{"formula": "single layer of NbOI2-type HfOF2", "case": "polar initial guess, then relaxed", "xc": "LDA", "remark": "the same calculation in r2SCAN+rVV10 missed its lab check; it has no polar well", "metal off-centring along the M–O chain axis [Å]": 0.000}